orthorhombic Pb₃MgSe₃Te (Pmm2) was studied in DFT-PBEsol, where its formation energy equals -0.61 eV per atom.